DFT results

With HSE06 hybrid DFT, we obtain for Cl on C's site next to a vacancy of C in 4H-SiC (P63mc) (4H polytype, charge +2, spin 1/2, on the quasi-cubic site of C and the quasi-cubic site of C, about C1 symmetry, nucleus: C with 4 Si at 1.87 to 1.89 Å, 1.87 Å from the atom with the most spin, mean of 2 alike) an isotropic ¹³C hyperfine coupling a of 27.1 MHz, an axial ¹³C hyperfine coupling b (A∥ = a + 2b) of 5.18 MHz, a net spin on the atom (in its Voronoi cell) of 0.054 electrons, a net s spin on the atom (in its PAW sphere) of 0.004 electrons and a net p spin on the atom (in its PAW sphere) of 0.026 electrons.

With DD-PBE0 on HSE06 geometries, we obtain for the C self-interstitial (C_i) in C (carbon) (#227) (charge +1, spin 1/2, about D2 symmetry, nucleus: C with 4 C at 1.41 to 1.58 Å, 1.41 Å from the atom with the most spin, mean of 4 alike) an isotropic ¹³C hyperfine coupling a of 19.1 MHz, an axial ¹³C hyperfine coupling b (A∥ = a + 2b) of 3.71 MHz and a net spin on the atom (in its Voronoi cell) of 0.018 electrons.